First-principles data

DFT-LDA predicts that rutile TiO2 ((001) film at 0% biaxial strain, space group P42/mnm) (remark: not checked against measurements) has a calculated band gap of 1.8 eV. r2SCAN ΔSCF predicts that In on Hf's site in monoclinic HfO2 (P21/c) (charge -1, atom: O with 3 Hf at 2.11 to 2.19 Å and 1 In at 2.39 Å, 2.4 Å from the defect) (remark: such values missed their lab check) has a core-level O 1s binding-energy shift (relative to the same site in the perfect crystal) of -0.54 eV, a core-level O 1s binding-energy shift (relative to the mean over O's sites in the perfect crystal) of -0.30 eV, an initial-state part of the O 1s shift (relative to the same site in the perfect crystal) of -0.49 eV and a final-state (screening) part of the O 1s shift (relative to the same site in the perfect crystal) of -0.05 eV. r2SCAN+rVV10 gives the reaction B-O-H* + HfCl4 → B-O-HfCl3* + HCl (next cycle's ligand exchange; following O-H* + BCl3 → O-BCl2* + HCl and then O-BCl2* + H2O → O-BCl(OH)* + HCl and then O-BCl(OH)* + H2O → O-B(OH)2* + HCl; the grafted B is bonded to one O of the surface) on α-cristobalite SiO2(101) with single silanols (one OH per surface Si) at 4.9 per nm² (1.63 nm² cell) a length of the new Hf-O bond in the product of 1.93 Å. rev-vdW-DF2//r2SCAN+rVV10 gives the removal of one surface atom as YF3(g) on initially bare bixbyite Y2O3(111), after adsorbing 9.3 HF per nm² (1.94 nm² cell) (remark: not checked against measurements; a rebuilt layer, which a real surface needn't reach; an upper bound) a removal energy (at the easiest site found, with any ligands taken from the surface) of 4.67 eV.